When a shorted capacitor of wurtzite AlN (0001) between RuO2-ended SrRuO3(001) electrodes (8 cation planes thick, cubic perovskite SrRuO3 strained to fit the film, single domain, at the interface that the polarization points toward) is calculated with r²SCAN+rVV10 (remark: not checked against measurements; an electrode reconstructed; an interface reacted), the areal density of contacts from the film's Al to the electrode's O is 12.0 per nm², the shortest length of contacts from the film's Al to the electrode's O is 1.78 Å, the mean length of contacts from the film's Al to the electrode's O is 1.80 Å, the areal density of contacts from the film's N to the electrode's Ru is 4.0 per nm², the shortest length of contacts from the film's N to the electrode's Ru is 2.44 Å and the mean length of contacts from the film's N to the electrode's Ru is 2.47 Å.